Calculations on V_Ga near the SiO₂/(1-100)-oriented GaN interface (1.5 Å from the interface 2 plane, in GaN, coordinated to 4 N) with HSE06 (remark: one site in one model; one charge is only metastable; the defect moves or rebonds away from this site; this method missed its lab check) yield a defect transition level (+4/+3) above E_V of GaN of -0.43 eV, a depth of the (+4/+3) level below the GaN conduction band minimum of 3.64 eV, an ε(+4/+3) − E_VBM, a-SiO₂ of 0.84 eV and a conduction band minimum of amorphous SiO₂ minus the (+4/+3) charge transition level of 6.63 eV.